CoRhGa2 (space group No. 225) was studied in GGA-PBEsol (remark: the magnetic order is undecided), where its largest atomic magnetic moment equals 0.32 μB, its magnetization equals 0.00 T, its spin polarization ratio at the Fermi energy (absolute value) equals 0.00 % and its magnetic energy difference ΔE = E_other − EFM (lowest-energy other order) equals -1 meV per magnetic atom.

VNi20Sn2B6 (space group No. 225) was studied in r²SCAN, where its largest atomic magnetic moment equals 0.82 μB, its magnetization equals 0.04 T, its spin polarization ratio at the Fermi energy (absolute value) equals 37 % and its magnetic energy difference ΔE = E_other − EFM (lowest-energy other order) equals 8 meV per magnetic atom.

Within r²SCAN, Na6Li2MnO6 (space group R-3) is found to have a largest atomic magnetic moment of 2.74 μB, a magnetization of 0.21 T and a magnetic energy difference ΔE = E_other − EFM (lowest-energy other order) of 1 meV per magnetic atom.

Within r²SCAN, Ti2CuHg (space group P4mm) is found to have a largest atomic magnetic moment of 1.02 μB, a magnetization of 0.02 T, a spin polarization ratio at the Fermi energy (absolute value) of 4 % and a magnetic energy difference ΔE = E_other − EFM (lowest-energy other order) of -10.1 meV per magnetic atom.

Gd8Bi2O15 (space group No. 164) was studied in r²SCAN, where its largest atomic magnetic moment equals 6.84 μB, its magnetization equals 0.00 T and its magnetic energy difference ΔE = E_other − EFM (lowest-energy other order) equals -5 meV per magnetic atom.

Within r²SCAN+U, LiY7Ni7CrF40 (space group No. 1) (remark: the magnetic order is undecided) is found to have a largest atomic magnetic moment of 1.76 μB, a magnetization of 0.00 T and a magnetic energy difference ΔE = E_other − EFM (lowest-energy other order) of -6 meV per magnetic atom.

Within r²SCAN, τ-MnAl (space group P4/mmm) is found to have a largest atomic magnetic moment of 3.16 μB, a magnetization of 0.00 T, a spin polarization ratio at the Fermi energy (absolute value) of 0.00 % and a magnetic energy difference ΔE = E_other − EFM (lowest-energy other order) of -47 meV per magnetic atom. Measurements on MnAl (phase not stated) find a saturation magnetisation of 0.704 T. Measurements on MnAl (τ, P4/mmm) find an ordered moment of 1.94 μB (for Mn).

Within r²SCAN, Mg2TiRu2 (space group I4/mmm) (remark: the magnetic order is undecided) is found to have a largest atomic magnetic moment of 0.21 μB, a magnetization of 0.06 T, a spin polarization ratio at the Fermi energy (absolute value) of 33 % and a magnetic energy difference ΔE = E_other − EFM (lowest-energy other order) of 2 meV per magnetic atom.

TlLuCoTeO7 (space group No. 74) was studied in r²SCAN+U, where its largest atomic magnetic moment equals 2.62 μB, its magnetization equals 0.00 T and its magnetic energy difference ΔE = E_other − EFM (lowest-energy other order) equals -10.2 meV per magnetic atom.

InWO4 (space group No. 13) was studied in r²SCAN+U, where its largest atomic magnetic moment equals 0.42 μB, its magnetization equals 0.00 T and its magnetic energy difference ΔE = E_other − EFM (lowest-energy other order) equals -19.6 meV per magnetic atom.

Within OFR2, rock-salt MnN is found to have a largest atomic magnetic moment of 2.94 μB, a magnetization of 0.00 T, a spin polarization ratio at the Fermi energy (absolute value) of 0.00 % and a magnetic energy difference ΔE = E_other − EFM (lowest-energy other order) of -96 meV per magnetic atom. In experiments on MnN (θ, tetragonally distorted rocksalt, I4/mmm), the ordered moment is 3.3 μB (for Mn, 298 K, neutron powder diffraction).

zircon-type GdAsO4 was studied in r²SCAN, where its largest atomic magnetic moment equals 6.88 μB, its magnetization equals 0.00 T and its magnetic energy difference ΔE = E_other − EFM (lowest-energy other order) equals -1 meV per magnetic atom.

full-Heusler MnCo2As was studied in r²SCAN, where its largest atomic magnetic moment equals 3.43 μB, its magnetization equals 1.48 T, its spin polarization ratio at the Fermi energy (absolute value) equals 100 % and its magnetic energy difference ΔE = E_other − EFM (lowest-energy other order) equals 224 meV per magnetic atom.

GdBi23TeSe29S6 (space group Cm) was studied in r²SCAN+rVV10 (remark: the magnetic order is undecided), where its largest atomic magnetic moment equals 6.98 μB, its magnetization equals 0.05 T and its magnetic energy difference ΔE = E_other − EFM (lowest-energy other order) equals 0.0 meV per magnetic atom.

MnGeO4 (space group I41md) was studied in r²SCAN+rVV10, where its largest atomic magnetic moment equals 2.44 μB, its magnetization equals 0.00 T and its magnetic energy difference ΔE = E_other − EFM (lowest-energy other order) equals -27 meV per magnetic atom.

LaGdBi14Te16Se16 (space group No. 1) was studied in r²SCAN+rVV10 (remark: the magnetic order is undecided), where its largest atomic magnetic moment equals 7.01 μB, its magnetization equals 0.05 T and its magnetic energy difference ΔE = E_other − EFM (lowest-energy other order) equals 0.0 meV per magnetic atom.

CuTa12Mo11O48 (space group Fmm2) was studied in r²SCAN+U, where its largest atomic magnetic moment equals 1.74 μB and its magnetization equals 0.00 T.

Within r²SCAN, Y2MnSi4 (space group Amm2) is found to have a largest atomic magnetic moment of 2.09 μB, a magnetization of 0.00 T, a spin polarization ratio at the Fermi energy (absolute value) of 0.00 % and a magnetic energy difference ΔE = E_other − EFM (lowest-energy other order) of -51 meV per magnetic atom.

Mn7Ge2Si (space group No. 139) was studied in r²SCAN, where its largest atomic magnetic moment equals 3.79 μB, its magnetization equals 0.00 T, its spin polarization ratio at the Fermi energy (absolute value) equals 0.00 % and its magnetic energy difference ΔE = E_other − EFM (lowest-energy other order) equals -82 meV per magnetic atom.

MnFeCo4Si2 (space group P4/mmm) was studied in r²SCAN, where its largest atomic magnetic moment equals 3.23 μB, its magnetization equals 1.47 T, its spin polarization ratio at the Fermi energy (absolute value) equals 100 % and its magnetic energy difference ΔE = E_other − EFM (lowest-energy other order) equals 135 meV per magnetic atom. In the lab, Co2Fe0.5Mn0.5Si (alloy, Heusler, Fm-3m) shows a saturation moment per atom of 1.38 μB (epitaxial film, SQUID magnetometry).

Within r²SCAN, KAg3Ru2(SO4)6 (space group P-1) is found to have a largest atomic magnetic moment of 1.06 μB, a magnetization of 0.00 T and a magnetic energy difference ΔE = E_other − EFM (lowest-energy other order) of -16 meV per magnetic atom.

Within HSE, Cr3Al2C (space group No. 213) is found to have a largest atomic magnetic moment of 2.81 μB, a magnetization of 0.40 T and a magnetic energy difference ΔE = E_other − EFM (lowest-energy other order) of -195 meV per magnetic atom.

Ba5Sn3O (space group I4/mcm) was studied in r²SCAN+rVV10, where its largest atomic magnetic moment equals 0.17 μB, its magnetization equals 0.06 T, its spin polarization ratio at the Fermi energy (absolute value) equals 44 % and its magnetic energy difference ΔE = E_other − EFM (lowest-energy other order) equals 17 meV per magnetic atom.

SrFeO4 (space group No. 14) was studied in r²SCAN+U, where its largest atomic magnetic moment equals 1.43 μB, its magnetization equals 0.00 T and its magnetic energy difference ΔE = E_other − EFM (lowest-energy other order) equals -2 meV per magnetic atom.

Within r²SCAN, Ca7Y8Mn8GeNb8O48 (space group No. 1) is found to have a largest atomic magnetic moment of 4.12 μB, a magnetization of 0.00 T and a magnetic energy difference ΔE = E_other − EFM (lowest-energy other order) of -8 meV per magnetic atom.

Within r²SCAN, Mg8NiRh12CuAs12 (space group No. 221) is found to have a largest atomic magnetic moment of 0.74 μB, a magnetization of 0.00 T, a spin polarization ratio at the Fermi energy (absolute value) of 0.00 % and a magnetic energy difference ΔE = E_other − EFM (lowest-energy other order) of -27 meV per magnetic atom.

Within r²SCAN, Mg2Pt2Ru3IrO16 (space group No. 44) is found to have a largest atomic magnetic moment of 1.32 μB and a magnetization of 0.00 T.

Sr4La2Fe2Ga2O13 (space group Cmmm) was studied in r²SCAN+U, where its largest atomic magnetic moment equals 3.88 μB and its magnetic energy difference ΔE = E_other − EFM (lowest-energy other order) equals -104.9 meV per magnetic atom.

Within HSE, AlCrTi2Ta2O12 (space group No. 65) is found to have a largest atomic magnetic moment of 2.44 μB and a magnetic energy difference ΔE = E_other − EFM (lowest-energy other order) of -3 meV per magnetic atom.

Co5ZnAl4 (space group P4/mmm) was studied in r²SCAN, where its largest atomic magnetic moment equals 0.87 μB, its magnetization equals 0.00 T, its spin polarization ratio at the Fermi energy (absolute value) equals 0.00 % and its magnetic energy difference ΔE = E_other − EFM (lowest-energy other order) equals -7 meV per magnetic atom.

YCoSn2 (space group No. 11) was studied in r²SCAN, where its largest atomic magnetic moment equals 1.13 μB, its magnetization equals 0.00 T, its spin polarization ratio at the Fermi energy (absolute value) equals 0.00 % and its magnetic energy difference ΔE = E_other − EFM (lowest-energy other order) equals -59.7 meV per magnetic atom.

Dy5Os2O12 (space group C2/m) was studied in r²SCAN (remark: 4f moments left out), where its largest atomic magnetic moment equals 0.71 μB, its magnetization equals 0.00 T and its magnetic energy difference ΔE = E_other − EFM (lowest-energy other order) equals -26 meV per magnetic atom.